{"compound": "the reaction Si2H6* → 2 SiH3* on Si-terminated NbSi2(10-12)", "method": "r²SCAN+rVV10//rev-vdW-DF2", "remark": "the same calculation in rev-vdW-DF2 missed its lab check; it probably has a faster way to split; the saddle is mainly another motion than the bond's breaking", "energy barrier for the surface reaction from the adsorbed initial state [eV]": 0.22, "transition-state energy relative to the gas-phase reactant [eV]": -0.77}
{"compound": "amorphous HfO2 with 6.7 OH per nm²", "system": "reaction [C2H5S]* + HfCp(NMe2)3 → NMe2* + [C2H5S]Hf(C5H5)(NMe2)2 (HfCp(NMe2)3 = (cyclopentadienyl)tris(dimethylamido)hafnium) at a full inhibitor layer of ethanethiol (bound by EtSH + OH* → C2H5S* + H2O; 3.3 per nm²), 1.19 nm² cell", "method": "ωB97M-V//r²SCAN+rVV10", "remark": "not checked against measurements; one patch of a glass that a learned potential made; the separated products may be too high", "ΔE_rxn (separated reactants → separated products) [eV]": 0.03}
{"compound": "Ga3≡N• dangling bond near the Al2SiO5/GaN(0001) interface", "system": "1.2 Å into the GaN from interface 2, the N face, (000-1), of GaN against Al2SiO5", "method": "HSE06 hybrid DFT", "remark": "one site in one model", "total spin magnetization in charge state 0 [Bohr magnetons]": 1, "distance from the N atom to its nearest bonded neighbor, Ga, in the 0 charge state [Å]": 1.923, "IAO-based partial atomic charge on N at total charge 0 [e]": -0.56, "max. Hirshfeld spin per atom (N, q = 0) [Bohr magnetons]": 0.77}
{"compound": "single gas-phase pair of neutral Rb and Ag atoms", "system": "lowest electronic state found, relative to the separate atoms", "method": "scalar-relativistic CCSD(T)", "remark": "not checked against measurements", "potential energy of interaction with the atoms 0.45 Å apart [eV]": 3531.5, "potential energy of interaction with the atoms 0.5 Å apart [eV]": 2546.4, "potential energy of interaction with the atoms 0.6 Å apart [eV]": 1439.7, "potential energy of interaction with the atoms 0.7 Å apart [eV]": 869.7, "potential energy of interaction with the atoms 0.8 Å apart [eV]": 532.1, "potential energy of interaction with the atoms 0.9 Å apart [eV]": 323.6}
{"compound": "gaseous S2⁻", "system": "doublet, anion of: disulfur", "method": "ωB97X-D3(BJ)", "d(S–S) [Å]": 1.987}
{"compound": "gaseous IrBr4", "system": "name: iridium tetrabromide", "method": "binary-encounter-Bethe (BEB) theory on Hartree-Fock orbitals with an ωB97M-V threshold", "remark": "not checked against measurements; its ionization threshold is unsure; Hartree-Fock's electronic state may differ from DFT's; a ground state's spin is unsure", "peak electron-impact TICS [Å²]": 19.3, "electron energy at the peak of the ionisation cross section [eV]": 66}
{"compound": "wurtzite AlN", "space_group": "P6_3mc", "system": "C in an interstitial position (C_i), net spin 2 μB at charge 0 and 1 μB at charge -1, in a metastable form at charge 0", "method": "HISS", "remark": "the spin is unsure; such values missed their lab check", "photon energy of vertical emission on electron capture at charge 0, if radiative [eV]": 1.24, "Franck-Condon photoionization energy for electron release from charge -1 [eV]": 3.68, "vertical emission energy for recombination of a valence band hole with the defect in charge state -1 [eV]": 2.94, "Franck-Condon photoionization energy for hole release from charge 0 [eV]": 5.38}
{"compound": "the reaction Rh(CH2CHCH2)(CO)2(g) + 17/4 O2(g) → Rh(s) + 3 CO2(g) + 2 CO(g) + 5/2 H2O(g)", "method": "RPBE//rev-vdW-DF2", "remark": "this method missed its lab check, putting depositions too far uphill", "electronic energy change of the reaction, ΔE [eV]": -16.29, "reaction free energy ΔG(T = 200 °C, p_i = 1 bar for each gas) [eV]": -17.55, "reaction free energy ΔG(T = 300 °C, p_i = 1 bar for each gas) [eV]": -17.81, "reaction free energy ΔG(T = 400 °C, p_i = 1 bar for each gas) [eV]": -18.08}
{"compound": "C6H4O2²⁻ in aqueous solution", "system": "singlet; ligand, in any protonation state: catecholate", "method": "ωB97M-V/SMD//B3LYP-D4 with no outer waters", "HOMO energy [eV]": -6.271, "LUMO energy (may be a diffuse state) [eV]": 1.374, "continuum solvation energy [kJ/mol]": -926.7, "dipole moment (origin at the center of mass) [D]": 12.17}
{"compound": "a-In-Zn-O (cation ratio In:Zn = 1:2)", "system": "Zn atom (bonded to 4 O; 3.90 Å from the defect) at an O vacancy holding two H (charge 0; as two H on metals; the missing O was bonded to 4 In; nearest metals In at 2.3 Å, In at 2.6 Å, In at 2.6 Å, In at 2.8 Å and Zn at 3.0 Å)", "method": "LAK on r²SCAN geometries", "remark": "such values missed their lab check; a learned potential made the glass", "C_Q(⁶⁷Zn) [MHz]": 14.7}
{"compound": "vacancy-compensated Er-doped Hf0.5Zr0.5O2 (monoclinic, P21/c) with 6.25% Er on cation sites and 1.56% vacancies on O sites", "system": "clamped to the polar phase's (001) plane at -2% biaxial strain, in its own lowest orientation, one quasi-random Hf15Zr15Er2O63 cell", "method": "r2SCAN meta-GGA", "remark": "not checked against measurements", "pseudocubic lattice parameter, shortest axis [Å]": 4.964, "length of the middle pseudocubic axis [Å]": 5.171, "longest pseudocubic lattice parameter [Å]": 5.408}
{"compound": "gaseous Nb(C2H5)I4", "method": "ωB97X-D3(BJ)", "μ [D]": 1.38}
{"compound": "w-GaN:B with B at 16.7% of cation sites", "system": "(0001) film at +2% biaxial strain, one quasi-random Ga40B8N48 cell", "method": "DFT (PBEsol)", "remark": "not checked against measurements", "piezoelectric coupling coefficient k_t^2 [%]": 2.3}
{"compound": "vacuum-separated ZrO2 (001) slab containing 5 cation planes and constructed from the nonpolar orthorhombic structure (space group Pbcn)", "system": "indexed on a 5.0 × 5.6 × 5.2 Å cell, bare", "method": "HSE06 on r²SCAN+rVV10 geometries", "remark": "not checked against measurements", "E(parent bulk) − E(monoclinic P21/c bulk) [meV per cation]": 112.1}
{"compound": "Cu2O(100) with 5.6 bridging OH per 100 Å² (model for the native oxide on copper)", "system": "reaction O-H* + WCl5 → O-WCl4* + HCl, 1.43 nm² cell, gas at 10 Pa", "method": "transition-state theory on r²SCAN+rVV10", "remark": "not checked against measurements; a lower, reacted state exists; with estimated vibrations", "activation energy from the local Arrhenius slope for gaseous product desorption at 250 °C [eV]": 0.39, "log10 of the pre-exponential of the product desorption step in s⁻¹ at 250 °C": 14.9, "decadic logarithm of the rate constant for release of the gaseous product from the surface in s⁻¹ at 250 °C": 11.1}
{"compound": "amorphous Al2O3 surface with an OH density of 7.2 nm⁻²", "system": "reaction [C5H7O2]* + MoCp2H2 → H* + [C5H7O2]MoH(C5H5)2 (MoCp2H2 = bis(cyclopentadienyl)dihydridomolybdenum) at a full inhibitor layer of acetylacetone (enol) (bound by Hacac + OH* → C5H7O2* + H2O; 3.6 per nm²), 1.11 nm² cell, gas at 10 Pa", "method": "transition-state theory on HSE06-D3(BJ)//r²SCAN+rVV10", "remark": "not checked against measurements; from a constrained structure, not a true saddle; one patch of a glass that a learned potential made; the final products' energy is unknown; the slab has a lower form; with estimated vibrations", "lg(r_net / s⁻¹) per site, competing pathways excluded, T = 150 °C": -100.4, "lg(r_net / s⁻¹) per site, competing pathways excluded, T = 250 °C": -81.4, "lg(r_net / s⁻¹) per site, competing pathways excluded, T = 350 °C": -68.4}
{"compound": "gas-phase ion-pair process e⁻ + Nb(OH)2 → Nb(OH)⁺ + OH⁻ + e⁻", "method": "r²SCAN-D4//ωB97X-D3(BJ)", "remark": "not checked against measurements", "thermochemical threshold E_th(0 K) [eV]": 10.42}
{"compound": "clean tungsten (110) surface", "system": "SiH2I2 adsorbed on a full inhibitor layer of butanethiol (bound by BuSH → C4H9* + S* + ½ H2; 2.7 per nm²), less one molecule per cell,, 1.48 nm² cell", "method": "transition-state theory on optB88-vdW//r²SCAN+rVV10", "remark": "not checked against measurements; with estimated vibrations", "Arrhenius activation energy for molecular desorption (400 °C) [eV]": 2.69, "log10 of the molecular desorption rate constant in s⁻¹ at 250 °C": -8.7, "log10 of the molecular desorption rate constant in s⁻¹ at 400 °C": -2.9, "log10 of the molecular desorption rate constant in s⁻¹ at 550 °C": 0.8}
{"compound": "the gas-phase reaction Bi(NMe2)3 + H2O → Bi(NMe2)2(OH) + HNMe2", "method": "transition-state theory on ωB97M-V//PBE0-D3(BJ)", "remark": "not checked against measurements; the barrier from the reactants' complex may be much higher", "log10 k_eff (s⁻¹) per molecule at 100 Pa co-reactant pressure and 200 °C": 2.2, "log10 k_eff (s⁻¹) per molecule at 100 Pa co-reactant pressure and 300 °C": 2.3, "log10 k_eff (s⁻¹) per molecule at 100 Pa co-reactant pressure and 400 °C": 2.4}
{"compound": "Al(C2H5)Br adsorbed on Al-terminated γ-TiAl(110)", "method": "optB88-vdW//rev-vdW-DF2", "remark": "the same calculation in rev-vdW-DF2 missed its lab check", "E_f (vs. Al(s), HBr(g), CH4(g), H2(g)) [eV]": -1.26}
{"compound": "reaction NH* + O* → OH* + N* on Si-terminated C54-TiSi2(111)", "method": "rev-vdW-DF2", "remark": "this method missed its lab check", "E_TS − E_IS, with the reactants adsorbed separately as the initial state [eV]": 0.53}
{"compound": "elementary step CHC(C)C(CH3)CO* + * → CCC(CH3)CO* + CH* on Ru(10-15)", "method": "harmonic transition-state theory on r²SCAN+rVV10//rev-vdW-DF2", "remark": "the same calculation in rev-vdW-DF2 missed its lab check on barriers", "log10 k_fwd (s⁻¹) at 200 °C": -0.5, "log10 k_fwd (s⁻¹) at 300 °C": 1.8, "log10 k_fwd (s⁻¹) at 400 °C": 3.3, "base-10 logarithm of the per-site reverse rate constant in s⁻¹ at 300 °C and unit coverages": -3.1}
{"compound": "amorphous phase of In-Ga-Zn-O with 2:3:1 cation stoichiometry", "system": "H atom (of a hydroxyl; nearest O at 0.986 and 1.77 Å; its O has Ga at 1.93 Å (which has 4 O), In at 2.17 Å (6 O)) at interstitial H (charge -1; as a hydroxyl; nearest metals Ga at 2.4 Å, In at 2.6 Å, Ga at 2.6 Å, In at 3.0 Å and Zn at 3.1 Å)", "method": "LAK on r²SCAN geometries", "remark": "such values missed their lab check, which had only other elements; a learned potential made the glass; metals trap two of the electrons, and in HSE06 such forms are almost never as stable as charge +1", "C_Q(²H) [MHz]": 0.223, "asymmetry parameter of the nuclear quadrupole interaction": 0.13}
{"compound": "a-In-Ga-O (cation ratio In:Ga = 3:1)", "system": "O atom (neighbours In at 2.02 Å (which has 4 O), In at 2.10 Å (6 O), In at 2.12 Å (4 O); 3.11 Å from the defect) at an O vacancy (charge +1; the missing O was bonded to 3 In and 1 Ga; nearest metals In at 2.1 Å, In at 2.1 Å, Ga at 2.4 Å, In at 2.6 Å and In at 3.6 Å)", "method": "r2SCAN meta-GGA", "remark": "not checked against measurements; a learned potential made the glass; it may ionize in a larger cell; this form is never the stable one in HSE06", "¹⁷O isotropic hyperfine coupling constant [MHz]": -44.2, "smallest-magnitude ¹⁷O A-tensor principal component [MHz]": -37.1, "¹⁷O hyperfine coupling A_yy (intermediate-magnitude principal value) [MHz]": -37.3, "largest-magnitude ¹⁷O A-tensor principal component [MHz]": -58.2}
{"compound": "diamond cubic Si", "space_group": "Fd-3m", "system": "Sn-Pt pair (SnSi–PtSi), net spin 0 μB at charge 0 and 1 μB at charge -1", "method": "HISS", "remark": "the spin is unsure", "mass-weighted lattice relaxation ΔQ between the 0 and -1 charge states [amu^½ Å]": 1.82, "largest single-atom relaxation between charge states 0 and -1 [Å]": 0.09}
{"compound": "wurtzite GaN co-doped with Ca (16.7% of cation sites) and Ge (16.7% of cation sites)", "system": "stress-free, one quasi-random Ga32Ca8Ge8N48 cell, lowest unconstrained path found for polarization reversal in 48 formula units", "method": "DFT-LDA", "remark": "not checked against measurements", "polarization reversal barrier [meV per formula unit]": 79.5}
{"compound": "amorphous phase of In-Ga-Zn-O with 2:1:2 cation stoichiometry", "system": "In atom (bonded to 5 O; 3.14 Å from the defect) at an O vacancy (charge +2; the missing O was bonded to 1 In and 3 Zn; nearest metals Zn at 1.8 Å, Zn at 2.7 Å, In at 3.1 Å, Zn at 3.5 Å and Ga at 3.6 Å)", "method": "r2SCAN meta-GGA", "remark": "not checked against measurements; a learned potential made the glass; includes a lasting rearrangement of the glass; without the cell's charged background, about 0.2 eV higher per unit of positive charge; with the core hole its sign may differ", "initial-state contribution to the In 1s binding energy shift from the average over In atoms in the defect-free film [eV]": 0.34, "In 1s binding energy shift in the initial-state approximation, relative to the same atom without the defect [eV]": 0.16}
{"compound": "Pca2₁ ZrO2 with 6.25% Yb on cation sites, compensated by vacancies on 1.56% of O sites", "system": "stress-free, one quasi-random Zr30Yb2O63 cell, uniform polarization reversal through the tetragonal structure", "method": "DFT (PBEsol)", "remark": "the same calculation in r2SCAN+rVV10 missed its lab check; real films switch at far lower fields", "intrinsic E_c from the steepest slope of the path (forward) [MV/cm]": 7.6, "backward-switching intrinsic E_c, from the steepest gradient of the energy–polarization path [MV/cm]": 6.7}
{"compound": "amorphous SiO2 surface with an OH density of 4.1 nm⁻²", "system": "WCl5 adsorbed on a full inhibitor layer of (dimethylamino)trimethylsilane (bound by SiMe3(NMe2) + H* → SiC3H9* + C2H7N; 2.8 per nm²), less one molecule per cell,, 1.45 nm² cell", "method": "HSE06-D3(BJ)//r²SCAN+rVV10", "remark": "not checked against measurements; one patch of a glass that a learned potential made; the slab has a lower form", "E_ads of the molecule (negative = bound) [eV]": -0.98}
{"compound": "one Fe atom on free-standing monolayer 1T-ZrS2 with one S vacancy in the upper face", "system": "at the transition state for passing through", "method": "r²SCAN+rVV10", "remark": "the spin state depends on the k-mesh", "local magnetic moment on the Fe atom from Hirshfeld partitioning [Bohr magnetons]": 2.55, "total spin moment M_tot [Bohr magnetons]": 2}
{"compound": "amorphous phase of In-Ga-Zn-O with 10:1:1 cation stoichiometry", "system": "O atom (bonded to 4 In; 3.41 Å from the defect) at an O vacancy holding one H (charge -1; as H on metal; the missing O was bonded to 3 In; nearest metals In at 2.1 Å, In at 2.2 Å, In at 2.3 Å, In at 2.6 Å and In at 3.6 Å)", "method": "LAK on r²SCAN geometries", "remark": "such values missed their lab check; a learned potential made the glass; it may ionize in a larger cell; metals trap two of the electrons, and in HSE06 such forms are almost never as stable as charge +1", "¹⁷O C_Q [MHz]": 2.85}
{"compound": "a-WO3 with 4.1 OH/nm² (W native oxide model)", "system": "reaction O-H* + Ru(EtCp)2 → O-Ru(EtCp)* + EtCpH (Ru(EtCp)2 = bis(ethylcyclopentadienyl)ruthenium), 1.46 nm² cell", "method": "HSE06-D3(BJ)//r²SCAN+rVV10", "remark": "not checked against measurements; one patch of a glass that a learned potential made", "reaction energy from the separated reactants to the adsorbed products [eV]": -0.38, "ΔE_rxn (separated reactants → separated products) [eV]": 0.85, "by-product desorption energy [eV]": 1.23}